{"formula": "Li5NBr2", "sg": "Immm", "case": "ion: Li, by: vacancy", "xc": "the learned potential PET-MAD (on structures that it relaxed and DFT didn't)", "MLIP energy barrier for lithium migration via the vacancy mechanism [eV]": 0.24}